Task: estimate the PBEsol result for the Co-Sn-Pb compound Co$_{2}$Sn$_{3}$Pb (Pn$\bar{3}$m).
Answer: volume 20 Å³/atom

Task: estimate the r2SCAN+D3(BJ) result for the barium hafnium selenide Ba$_{4}$Hf$_{3}$Se$_{10}$ (I4/mmm).
Answer: volume 29 Å³/atom

Task: estimate the r2SCAN+SOC result for the Ag-Mg compound Ag$_{7}$Mg (Fmmm).
Answer: volume 17 Å³/atom

Task: estimate the PBEsol result for the cesium uranium titanium telluride CsUTiTe$_{5}$ (Pmma) (+0.8% biaxial strain in the (001) plane).
Answer: volume 32 Å³/atom